Simulation summary

Formula & System & Theory & Remark & Result \\
\hline
gaseous Rh(acac)(chd) & name: (acetylacetonato)(1,3-cyclohexadiene)rhodium & G0W0@ωB97X-D3(BJ)//ωB97X-D3(BJ) & not checked against measurements & EB of occupied level 25 (numbered from the HOMO, degenerate levels grouped) 17.2 eV; EB of occupied level 26 (numbered from the HOMO, degenerate levels grouped) 17.2 eV; EB of occupied level 27 (numbered from the HOMO, degenerate levels grouped) 19.0 eV; EB of occupied level 28 (numbered from the HOMO, degenerate levels grouped) 19.6 eV; EB of occupied level 29 (numbered from the HOMO, degenerate levels grouped) 20.1 eV; EB of occupied level 30 (numbered from the HOMO, degenerate levels grouped) 22.3 eV \\
gaseous Rh(acac)(C4H6) & name: (acetylacetonato)(butadiene)rhodium & G0W0@ωB97X-D3(BJ)//ωB97X-D3(BJ) & not checked against measurements & EB of occupied level 25 (numbered from the HOMO, degenerate levels grouped) 22.4 eV; EB of occupied level 26 (numbered from the HOMO, degenerate levels grouped) 23.1 eV; EB of occupied level 27 (numbered from the HOMO, degenerate levels grouped) 23.7 eV; EB of occupied level 28 (numbered from the HOMO, degenerate levels grouped) 24.4 eV; EB of occupied level 29 (numbered from the HOMO, degenerate levels grouped) 25.8 eV; EB of occupied level 30 (numbered from the HOMO, degenerate levels grouped) 31.1 eV \\
gaseous Mo(Me-amd)2 & name: bis(N,N'-dimethylacetamidinato)molybdenum & G0W0@ωB97X-D3(BJ)//ωB97X-D3(BJ) & not checked against measurements & EB of occupied level 25 (numbered from the HOMO, degenerate levels grouped) 22.6 eV; EB of occupied level 26 (numbered from the HOMO, degenerate levels grouped) 23.4 eV; EB of occupied level 27 (numbered from the HOMO, degenerate levels grouped) 26.1 eV; EB of occupied level 28 (numbered from the HOMO, degenerate levels grouped) 28.5 eV \\